First-principles data

1. defect complex of C_O and H near the interface of amorphous SiO2 on amorphous InGaZnO4, 6.7 angstroms inside the InGaZnO4 (amorphous) from interface 2: TASK (remark: one site in one model; shallow levels aren't counted; the passivant doesn't stay bonded at the defect; a nearby site is lower; a lower state of another sort isn't counted; includes a wider rearrangement of the stack; its depth differs with its charge) thermodynamically stable charge state with EF at the valence band maximum of amorphous InGaZnO4 7 e, stable charge state with the Fermi level at the conduction band minimum of a-InGaZnO4 3 e